{"compound": "In31NbTe16Se32", "space_group": "Cm", "method": "r²SCAN+rVV10", "remark": "the magnetic order is undecided", "total magnetic moment per atom [Bohr magnetons per atom]": 0.0}
{"compound": "Bi3SbTe6", "space_group": "R3m", "method": "HSE06+D3", "total magnetic moment per atom [Bohr magnetons per atom]": 0.0}